| formula | symmetry | system | method | remark | ²⁹Si A-tensor principal component of least magnitude [MHz] | intermediate-magnitude principal value of the ²⁹Si hyperfine tensor [MHz] | silicon-29 hyperfine interaction along the principal axis of strongest coupling [MHz] |
|---|---|---|---|---|---|---|---|
| 4H-SiC | P63mc | vanadium (V, which isn't a vacancy) on Si's site, 4H polytype, charge -1, spin 1, on the quasi-cubic site of Si, about C3v symmetry, nucleus: Si with 4 C at 1.85 to 1.91 Å, 3.05 Å from the atom with the most spin, mean of 3 alike | HSE06 | the isotropic part lacks core polarization | -15.5 | -15.8 | -18.3 |
| diamond cubic Si | - | Ga–Mn defect pair (Ga_Si–Mn_i), charge +1, spin 5/2, about C3v symmetry, nucleus: Si with 4 Si at 2.35 to 2.36 Å, 4.48 Å from the atom with the most spin, mean of 6 alike | HSE06 | the isotropic part lacks core polarization | -0.95 | -1.06 | -1.72 |
| α-quartz SiO2 | - | Ga–Zr defect pair (Ga_Si–Zr_Si), charge 0, spin 1/2, about C1 symmetry, nucleus: Si with 4 O at 1.60 to 1.62 Å, 4.84 Å from the atom with the most spin | HSE06 | HSE06, which gave the structure, may spread the hole too far; the isotropic part lacks core polarization | 0.36 | 0.72 | 0.79 |